Computed values

- NiCuAl2(110) in #225, 4.1 Å thick film: DFT-LDA (remark: doubtful: it includes the strain energy of another functional's geometry) γ_surf 1.58 J/m²
- Mn3WO6 in #148, neutral manganese self-interstitial, 40-atom supercell: DFT (PBEsol) (remark: not the ground state; doubtful: the cell isn't fully relaxed) M_tot per cell 61 μB, highest spin magnetic moment among all atomic sites 4.102 μB